First-principles data

Q: What does DFT-r2SCAN give for Be at an interstitial site in Nb (Im-3m, no. 229) (remark: not checked against measurements)?
A: The solution energy (against bulk Be) is 2.02 eV.

Task: estimate the r²SCAN+rVV10 on rescaled r²SCAN geometries result for B bound to the N vacancy in zirconium nitride ZrN (Fm-3m, no. 225) (B adjacent to 6 Zr, counting the cost of creating the vacancy, α-rhombohedral boron as B source, pure N as sink for the removed atom) (remark: not checked against measurements).
Answer: solution energy (without zero-point energy) 2.38 eV

Task: estimate the r²SCAN+rVV10 on rescaled r²SCAN geometries result for Cl at an interstitial site in cobalt silicide CoSi (P213, no. 198) (ground-state interstitial configuration, 2 Co + 2 Si nearest neighbours of Cl, Si host atoms displaced from ideal positions, HCl source with H2 by-product) (remark: not checked against measurements; the small cell strains the interstitial, raising its energy).
Answer: solution energy (without zero-point energy) 9.76 eV and solution energy (with zero-point energy from r2SCAN) 9.79 eV

Q: What does DD-PBE0 on r²SCAN geometries give for rhodium interstitial in amorphous SrTiO3 (q = 0, average of the lowest-energy sites of the cells) (remark: not checked against measurements; a learned potential made the glass)?
A: The solution energy (against a free Rh atom) is -2.08 eV.

Q: What does rev-vdW-DF2 on r²SCAN+rVV10 geometries give for one Ne atom in amorphous HfAl2O5 (at one cell's lowest site, centred 2.25 Å from the nearest atom of the undisturbed glass, closest contact Ne to O 2.41 Å) (remark: not checked against measurements; a learned potential made the glass)?
A: The solution energy (from the free gas, negative if bound) is 0.70 eV.

Task: estimate the PBEsol on r²SCAN geometries result for silver interstitial in amorphous Ru50Zr50 (relaxed from the largest voids, site-averaged) (remark: not checked against measurements; a learned potential made the glass).
Answer: solution energy (against bulk Ag) 0.34 eV and solution energy at the easiest hop's saddle (against bulk Ag) 1.46 eV

Q: What does optB86b-vdW on r²SCAN geometries give for Bi replacing Mo in molybdenum nitride MoN (Pnma, no. 62) (chemical potentials bounded by the elemental phases or spontaneous vacancy formation, competing compounds not considered) (remark: not checked against measurements; the perfect host can distort, which makes this less sure)?
A: The solution energy (Mo-rich, Bi from bulk Bi) is 5.90 eV and the solution energy (N-rich, Bi from bulk Bi) is 4.83 eV.

Q: What does PBEsol on r²SCAN geometries give for Zr on Ti's site in TiSi (Pnma) (remark: not checked against measurements)?
A: The solution energy (against bulk Zr and bulk Ti) is -0.04 eV.

Task: estimate the RPBE on r²SCAN geometries result for Ga replacing C in molybdenum carbide Mo2C (Pbcn, no. 60) (remark: not checked against measurements).
Answer: solution energy (against bulk Ga and diamond) 4.57 eV

Task: estimate the optB86b-vdW on r²SCAN geometries result for K replacing Ti in titanium silicide TiSi2 (Cmcm, no. 63) (chemical potentials bounded by the elemental phases or spontaneous vacancy formation, competing compounds not considered) (remark: not checked against measurements).
Answer: solution energy (Ti-rich, K from bulk K) 5.68 eV and solution energy (Si-rich, K from bulk K) 3.98 eV

Q: What does r²SCAN+rVV10 give for one Kr atom in glassy La2Si2O7 (guest in the most stable position of one cell, its centre 2.25 Å from the nearest atom of the empty glass, nearest guest–host pair Kr–O at 2.88 Å) (remark: not checked against measurements; a learned potential made the glass; bonds of the glass change)?
A: The solution energy (from the free gas, negative if bound) is 0.57 eV and the zero-point correction to the solution energy is 0.02 eV.

Task: estimate the DFT-r2SCAN result for an extra Sr atom in porous organosilicate glass (SiCOH) with two methyl groups to three Si (charge +2, Fermi level at mid-gap, mean over cells' lowest sites) (remark: not checked against measurements; the glass is a bond-switching model).
Answer: solution energy (against bulk Sr) -0.98 eV and solution energy (against a free Sr atom) -2.81 eV

Task: estimate the r²SCAN+rVV10 on r²SCAN geometries result for an extra La atom in amorphous SiOₓ with x = 1.75 (charge q = +3, EF − E_VBM = Eg/2, mean of the per-cell minimum-energy sites) (remark: not checked against measurements; the glass is a bond-switching model).
Answer: solution energy (against bulk La) 1.72 eV and solution energy (against a free La atom) -2.50 eV

Task: estimate the optB86b-vdW on r²SCAN geometries result for Mg on Al's site in IrAl (Pm-3m) (remark: not checked against measurements).
Answer: solution energy (against bulk Mg and bulk Al) 0.22 eV

Q: What does RPBE on r²SCAN geometries give for Ga replacing Si in niobium silicide NbSi2 (P6222, no. 180) (remark: not checked against measurements)?
A: The solution energy (against bulk Ga and bulk Si) is 0.45 eV.

Task: estimate the HSE06 on r²SCAN geometries result for iridium interstitial in amorphous InGaZnO4 (charge q = -1, EF − E_VBM = Eg/2, mean of the per-cell minimum-energy sites) (remark: not checked against measurements; a learned potential made the glass; charge or spin leaves the guest in some cells; an electronic state is unsure).
Answer: solution energy (against a free Ir atom) -2.21 eV

Q: What does DFT-r2SCAN give for an extra Ni atom in FSG dielectric (SiOF) (7% F) (charge q = +2, EF − E_VBM = Eg/2, mean of the per-cell minimum-energy sites) (remark: not checked against measurements; the glass is a bond-switching model)?
A: The solution energy (against bulk Ni) is 4.35 eV and the solution energy (against a free Ni atom) is -0.24 eV.

Task: estimate the PBEsol on r²SCAN geometries result for tantalum interstitial in amorphous SiO2 (charge q = +1, EF − E_VBM = Eg/2, mean of the per-cell minimum-energy sites) (remark: not checked against measurements; a learned potential made the glass).
Answer: solution energy (against bulk Ta) 3.49 eV and solution energy (against a free Ta atom) -5.44 eV

Task: estimate the r²SCAN+rVV10 on rescaled r²SCAN geometries result for Cl at an interstitial site in titanium aluminum nitride Ti2AlN (P63/mmc, no. 194) (Cl absorbed from Cl2 gas into its preferred site, coordinated to 2 Ti and 3 Al) (remark: not checked against measurements).
Answer: solution energy (without zero-point energy) 1.77 eV and solution energy (with zero-point energy from r2SCAN) 1.81 eV

Task: estimate the DFT-r2SCAN result for interstitial Pt in Pd2Si (P-62m) (remark: not checked against measurements; it pushes an atom of Pd off its site).
Answer: solution energy (against bulk Pt) 0.10 eV

Q: What does PBEsol on r²SCAN geometries give for Ga replacing Nb in niobium nitride NbN (P-6m2, no. 187) (remark: not checked against measurements)?
A: The solution energy (against bulk Ga and bulk Nb) is 4.01 eV.

Q: What does DFT-r2SCAN give for an extra K atom in amorphous Y2Si2O7 (charge +1, Fermi level at mid-gap, mean over cells' lowest sites) (remark: not checked against measurements; a learned potential made the glass; the glass settled further in some cells)?
A: The solution energy (against bulk K) is -2.03 eV and the solution energy (against a free K atom) is -2.88 eV.

Task: estimate the r²SCAN on r²SCAN+rVV10 geometries result for one HCl molecule in glassy TiSi2O6 (guest in the most stable position of one cell, its centre 2.96 Å from the nearest atom of the empty glass, nearest guest–host pair H–O at 1.66 Å) (remark: not checked against measurements; a learned potential made the glass; for the intact gas, which may also react with the glass).
Answer: solution energy (from the free gas, negative if bound) -0.29 eV

Task: estimate the PBEsol on r²SCAN geometries result for K on Ti's site in Ti2N (P42/mnm) (rich limits set by the pure elements or spontaneous vacancies, ignoring other compounds) (remark: not checked against measurements).
Answer: solution energy (Ti-rich, K from bulk K) 6.84 eV and solution energy (N-rich, K from bulk K) 4.63 eV

Task: estimate the optB86b-vdW on r²SCAN geometries result for Si replacing C in niobium carbide NbC (Fm-3m, no. 225) (remark: not checked against measurements).
Answer: solution energy (against bulk Si and diamond) 3.19 eV

Task: estimate the PBEsol on r²SCAN geometries result for W on Ir's site in IrSi (Pnma) (rich limits set by the pure elements or spontaneous vacancies, ignoring other compounds) (remark: not checked against measurements).
Answer: solution energy (Ir-rich, W from bulk W) 1.74 eV and solution energy (Si-rich, W from bulk W) 0.28 eV

Task: estimate the DFT-r2SCAN result for F at an interstitial site in tantalum nitride Ta4N3 (I4/mmm, no. 139) (F absorbed from F2 gas into its preferred site, coordinated to 5 Ta and 3 N) (remark: not checked against measurements).
Answer: solution energy (without zero-point energy) 0.04 eV and solution energy (with zero-point energy) 0.07 eV

Q: What does DFT-r2SCAN give for Ir at an interstitial site in tantalum nitride Ta2N (P-31m, no. 162) (remark: not checked against measurements; a lower, disordered structure isn't counted)?
A: The solution energy (against bulk Ir) is 6.46 eV.

Q: What does HSE06 on r²SCAN geometries give for indium interstitial in amorphous HfO2 (charge q = +1, EF − E_VBM = Eg/2, mean of the per-cell minimum-energy sites) (remark: not checked against measurements; a learned potential made the glass)?
A: The solution energy (against a free In atom) is -1.08 eV.

Q: What does PBEsol on r²SCAN geometries give for an extra Co atom in phosphosilicate glass with one P to eight Si (charge +1, Fermi level at mid-gap, mean over cells' lowest sites) (remark: not checked against measurements; the glass is a bond-switching model)?
A: The solution energy (against bulk Co) is 2.99 eV and the solution energy (against a free Co atom) is -2.83 eV.

Q: What does PBEsol on r²SCAN geometries give for Zn at an interstitial site in W (Pm-3n, no. 223) (remark: not checked against measurements)?
A: The solution energy (against bulk Zn) is 6.64 eV.

Q: What does DFT-r2SCAN give for Mn replacing Al in intermetallic Ru2Al3 (I4/mmm, no. 139) (lowest-energy inequivalent site) (remark: not checked against measurements)?
A: The solution energy (against bulk Mn and bulk Al) is 1.03 eV.